DFT results

According to ωB97M-V//ωB97X-D3(BJ), the association complex formed by WH₂F₄ and AlH₃ in the gas phase before they exchange ligands to yield WH₃F₃ and AlH₂F (calculated as a singlet) (remark: not checked against measurements) has a ΔH_298 with respect to the isolated reactants of -106.9 kJ mol⁻¹.

At the DFT-r2SCAN level, Ti on the Hf site (Ti_Hf) in ordered Hf₀.₅Zr₀.₅O₂ (Pc) (total magnetic moment 0 μB for q = 0 and 1 μB for q = -1) (remark: the host also self-traps holes; such energies were too low in their lab check) shows a vertical emission energy for radiative hole capture at charge state -1 of 2.35 eV and an E_opt (vertical), hole photoionization to the valence band from charge 0 of 4.18 eV.

At the HSE06 on r2SCAN geometries level, an In atom (bonded to 5 O and 1 H; to 6 O without the defect; 2.22 Å from the defect) at an O vacancy holding two H (charge 0; as two H on metals; the missing O was bonded to 3 In and 1 Zn; nearest metals In at 2.0 Å, Zn at 2.1 Å, In at 2.2 Å, In at 2.3 Å and Zn at 3.6 Å) in In-Ga-Zn oxide (amorphous, 2:1:2 metal atomic ratio) (remark: such values missed their lab check, which had only other elements; a learned potential made the glass) shows a ¹¹⁵In NMR quadrupolar coupling parameter C_Q of 200 MHz.

At the ωB97M-V/C-PCM//B3LYP-D4 level, the H₃PO₄-assisted Si-O hydrolysis step in aqueous etching of SiGe (modeled by the SiH₂(GeH₃)-OH cluster) (associative pathway, 3 additional explicit waters, etchant concentration 1 mol/L) (remark: this method missed its lab check; in ωB97M-V/SMD it lies below a neighboring minimum, so is no barrier from that side) shows a G(TS1) − G(separated reactants) for Si–O bond formation with H transfer at 25 °C of 53.2 kJ mol⁻¹ and a ΔG(separated reactants → TS2) for Si–O bond cleavage with transfer of hydrogen at 25 °C of 57.4 kJ mol⁻¹.

According to harmonic transition-state theory on r2SCAN+rVV10//rev-vdW-DF2, the reaction AlH₂(CH₃O)* → AlH(CH₃O)* + H* on Al-terminated D023-ZrAl₃(110) (remark: the same calculation in rev-vdW-DF2 missed its lab check on barriers) has a log10 of the forward rate coefficient in s⁻¹ at 200 °C of 10.5, a log10 of the forward rate coefficient in s⁻¹ at 300 °C of 11.0, a log10 of the forward rate coefficient in s⁻¹ at 400 °C of 11.4, a log10 of the reverse reaction rate per site in s⁻¹ at unit coverages and 300 °C of 11.8 and a base-10 logarithm of the reactive sticking coefficient at 300 °C of 0.0.

At the DFT-HSE06 level, Mo on the Ti site (Mo_Ti) in rutile TiO₂ (P4₂/mnm) (charge 0, spin 1, about C2h symmetry, nucleus: O with 2 Ti at 1.89 to 1.95 Å and 1 Mo at 2.05 Å, 2.05 Å from the atom with the most spin, mean of 2 alike) shows an isotropic hyperfine parameter a for ¹⁷O of 1.82 MHz, an axial component of the ¹⁷O hyperfine tensor, (A∥ − A_iso)/2 of 2.32 MHz, a spin-up minus spin-down electron count in the atom's Voronoi cell of 0.068 electrons and an atomic p spin population ρp (PAW sphere) of 0.021 electrons.

According to LAK on r2SCAN geometries, a Ga atom (bonded to 5 O; 3.65 Å from the defect) at interstitial H (charge -1; as H on metal; nearest metals In at 1.7 Å, In at 2.0 Å, In at 3.1 Å, In at 3.5 Å and Ga at 3.7 Å) in In-Ga-Zn oxide (amorphous, 10:1:1 metal atomic ratio) (remark: such values missed their lab check; a learned potential made the glass; usually not the lowest form at this charge) has a C_Q(⁷¹Ga) of 20.8 MHz.

According to RPBE, BP (F4̄3m) (under (111)[1̄1̄2] shear, all other stress components relaxed) has a Cauchy shear stress at 1.4% shear strain of 2.06 GPa, a Cauchy shear stress at 3.5% shear strain of 5.24 GPa, a Cauchy shear stress at 7% shear strain of 10.8 GPa, a Cauchy shear stress at 10.5% shear strain of 16.4 GPa, a Cauchy shear stress at 14% shear strain of 22.1 GPa and a Cauchy shear stress at 17.5% shear strain of 27.5 GPa.

According to LAK on r2SCAN geometries, an O atom (bonded to 3 In; 3.62 Å from the defect) at interstitial H (charge +1; as a hydroxyl; nearest metals In at 2.5 Å, In at 2.6 Å, Ga at 2.6 Å, Zn at 2.7 Å and In at 2.7 Å) in amorphous In-Ga-Zn oxide (In:Ga:Zn = 2:1:3) (remark: such values missed their lab check; a learned potential made the glass) has a ¹⁷O quadrupole coupling C_Q (eQV_zz/h) of 4.98 MHz.

At the DFT-HSE06 level, Br on the O site (Br_O) in B-Ta₂O₅ (site 4e (2 × Ta, mean bond length 1.91 Å)) (remark: an unsure finite-size correction; the host's gap is unsure; this method missed its lab check) shows a (7+/1+) transition level above the valence band of 1.12 eV and a (7+/1+) transition level below the conduction band of 3.63 eV.

At the PBEsol on HSE06 geometries level, Be on Ga's site next to Fe on Ga's site in wurtzite GaN (P63mc) (charge -1, spin 5/2, about C1 symmetry, nucleus: N with 3 Ga at 1.94 to 1.95 Å and 1 Fe at 1.98 Å, 1.98 Å from the atom with the most spin) shows an isotropic part of the nitrogen-14 hyperfine tensor of 4.60 MHz, an axial part b of the ¹⁴N hyperfine interaction (A∥ = a_iso + 2b) of 0.94 MHz, an e²Qq/h (¹⁴N) of -0.77 MHz and a spin-up minus spin-down electron count in the atom's Voronoi cell of 0.195 electrons.

At the DFT-r2SCAN level, a Zn atom (bonded to 4 O; 2.42 Å from the defect) at interstitial H (charge +1; as a hydroxyl; nearest metals Zn at 2.3 Å, Zn at 2.4 Å, In at 2.7 Å, Zn at 2.9 Å and In at 2.9 Å) in amorphous ternary oxide containing indium and zinc in a mole ratio of 2 to 1 (remark: not checked against measurements; a learned potential made the glass; without the cell's charged background, about 0.2 eV higher per unit of positive charge; with the core hole its sign may differ) shows an initial-state Zn 1s core-level binding energy shift relative to the Zn average in the defect-free film of 0.27 eV and an initial-state contribution to the Zn 1s binding energy shift, referenced to the same atom with no defect present of 0.17 eV.